DFT results

crystal & symmetry & theory & remark & energy of mixing ΔE_mix (reference states: Hg2SSe and Cd2SSe, both in space group R3m) [meV per atom] \\
\hline
CdHgSSe & Cm & HSE06 & doubtful: it includes the strain energy of another functional's geometry & 4.768 \\